When zinc blende AlP [F-43m, cubic] is calculated with PBE, the formation energy per atom is -0.64 eV per atom. In the lab, it shows a formation enthalpy of -39.3 kcal/mol, or -0.852 eV/atom (298 K). When spinel ZnIn2O4 [Fd-3m, cubic] is calculated with WC, the formation energy per atom is -1.57 eV per atom. When Na3S2O [P3] is calculated with PBE, the formation energy per atom is -1.08 eV per atom. When orthorhombic Sn4SSe2Te [Pmmm, orthorhombic] is calculated with PBEsol, the formation energy per atom is -0.39 eV per atom.